hybrid DFT (HSE06) gives a Si dangling bond (backed by three O) with B in place of the Si near the interface of SiO2 on the polar faces of 4H-SiC (4.6 Å into the amorphous SiO2 from interface 1, the Si face, (0001), of 4H-SiC against SiO2) (remark: one site in one model) a net spin moment (charge state 0) of 0.00 μB, a length of the B atom's shortest bond, to O (charge state 0) of 1.344 Å and an intrinsic atomic orbital (IAO) charge of the B atom (charge state 0) of 0.71 e.
hybrid DFT (HSE06) gives interstitial H near the interface of SiO2 on Si(111) (2.0 Å into the amorphous SiO2 from interface 2, bonded to 1 O at charge +1, bonded to 1 H at charge -1) (remark: one site in one model; the defect moves or rebonds away from this site) a net spin moment (charge state 0) of 1 μB, a length of the H atom's shortest bond, to H (charge state 0) of 0.744 Å, an intrinsic atomic orbital (IAO) charge of the H atom (charge state 0) of 0.01 e and a largest Hirshfeld spin of one atom, on Si (charge state 0) of 0.57 μB.